Simulation summary

## L21 AlHfRh2
GGA-PBEsol results
density of states within about 0.2 eV of the Fermi energy: 0.765 states/eV per atom
average Fermi velocity: 3.473 10⁵ m/s

## rhombohedral S2V (R-3m, rhombohedral), +1.6% equibiaxial strain in (0001), other strain components zero
PBEsol+SOC results
density of states within about 0.2 eV of the Fermi energy: 0.641 states/eV per atom
largest atomic spin magnetic moment: 0.418 μ_B
maximum absolute local orbital moment: 0.005 μ_B